Calculated properties

compound & space group & case & functional & result \\
\hline
Cs6ZnSnS6 & Cm, No. 8 & (100) biaxial strain, ε = +1.2% & PBEsol & longest distance from Sn to its first shell of neighbours 2.421 Å; strain normal to the (100) plane -0.980 % \\
Cd3Sn5S8 & Fmm2, No. 42 & - & vdW-DF-C09 & volume 24 Å³/atom \\